Calculated properties

Compound	Symmetry	Method	Remark	Mixing energy relative to RbK2TeH and CsK2TeH in the P4/mmm structure [meV per atom]
CsRbK4Te2H2	I4/mmm, No. 139	hybrid DFT (HSE06)	doubtful: it includes the strain energy of another functional's geometry	0.223